Calculated properties

Re solute at the Σ19 (116)/[1-10] symmetrical tilt grain boundary of bcc Mo, 1 solute atom per 0.61 nm² by r²SCAN (remark: this method missed its lab check) => lowest segregation energy, referenced to a substitutional site in bulk Mo (negative values favour segregation) -0.51 eV